compound  symmetry  system  theory  remark  magnetic moment [μB per atom]
Fe5Co3PtNi  Amm2  -  PBEsol  -  1.81
CsTiICl2  P4/mmm  -  revPBE  -  0.40
stannite-type Cu2CoSiS4  -  +1.6% (001) biaxial strain, out-of-plane dimension fixed  r2SCAN  -  0.00
ordered MnS0.5Se0.5  R-3m  -  BLYP  -  0.00
YbReMnSb2  P3m1  under uniaxial strain of -0.75% in the [0001] direction  SCAN  doubtful; 4f moments left out  0.56
RuCoPtAg  Pmmm  at 1.5 GPa  PBEsol  -  0.82
SrCeAlO4  I4mm  -  mBJ  -  0.14
WVSe4  P-6m2  -  rev-vdW-DF2  -  0.14
SrFe2P4O14  P-1  alternating spin-up and spin-down (001) planes  PBE  -  0.00
ReAg2Cl6  R-3  (0001)-plane biaxial strain: -2.4%  PBE  -  0.33
ScLaBiFeO6  R3  -  mBJ  -  0.50
La2CoTi3O10  I-4m2  -  PBE+U  -  0.19